ordered PbZn2S0.5Se2.5 (space group Cm, #8) by HSE06 => formation enthalpy -0.68 eV per atom